Q: What does TM give for Au4In (#87)?
A: The electronic density of states near the Fermi level (within about 0.2 eV) is 0.297 states/eV per atom.

Task: estimate the HSE06 hybrid DFT result for MgPt4Ni4 (#139).
Answer: calculated band gap 0.00 eV

Task: estimate the MACE-MPA-0 (machine-learned potential) result for Sb substituting for Ir (site 2 of 2) in FeIr3 (P4/mmm) (1 in 24).
Answer: substitutional energy 0.89 eV

Q: What does optB88-vdW give for Pt2CuAl (#123)?
A: The electronic density of states near the Fermi level (within about 0.4 eV) is 0.214 states/eV per atom.